Task: estimate the HSE06 result for TiBiSbO6 [P312, No. 149].
Answer: calculated minimum direct band gap 3.09 eV

Task: estimate the HSE06 result for Bi2Nb3Te5 [I-43m].
Answer: calculated minimum direct band gap 1.04 eV

Task: estimate the HSE06 result for ordered Sn0.125Ge0.25Si0.625 [R-3m, No. 166].
Answer: calculated minimum direct band gap 0.80 eV

Q: What does r²SCAN+U give for PtMn2O6 [Pnnm, No. 58]?
A: The calculated minimum direct band gap is 0.76 eV.

Task: estimate the HSE06 result for K3BSe3 [P6_3/m, No. 176].
Answer: calculated minimum direct band gap 2.99 eV, ρ_calc 2.54 g/cm^3 and energy relative to competing phases 33 meV per atom

Q: What does HSE06 give for ThCeO4 [R-3m, No. 166]?
A: The calculated minimum direct band gap is 3.73 eV, the calculated SOC-corrected band gap is 3.50 eV, the ρ_calc is 8.75 g/cm^3 and the energy relative to competing phases is 12 meV per atom.

Task: estimate the HSE06 result for SnCa3Te4 [Cmcm, No. 63].
Answer: calculated minimum direct band gap 0.64 eV

Q: What does HSE06 give for TiHfGeO6 [P2_1/c, No. 14]?
A: The calculated minimum direct band gap is 4.76 eV.